Calculations on an O atom (bonded to 3 In and 1 Ga; 2.86 Å from the defect) at an O vacancy holding two H (charge 0; as two H on metals; the missing O was bonded to 2 In and 1 Ga; nearest metals Ga at 1.8 Å, In at 2.3 Å, Zn at 2.8 Å, In at 2.9 Å and Zn at 3.5 Å) in amorphous InGaZnO₄ quenched at 270 K/ps with DFT-r2SCAN (remark: not checked against measurements; a learned potential made the glass; includes a lasting rearrangement of the glass; with the core hole its sign may differ) yield an O 1s binding energy shift without final-state effects, relative to the O average in the defect-free film of 0.23 eV and an O 1s binding energy shift in the initial-state approximation, relative to the same atom without the defect of -0.14 eV.